Within rev-vdW-DF2, the reaction Ru(tmm)* → Ru(CH2C(CH)CH2)* + H* on Ru(0001) (tmm: trimethylenemethane) (remark: this method puts whole depositions too far uphill) is found to have a reaction energy (each species adsorbed separately) of -0.40 eV.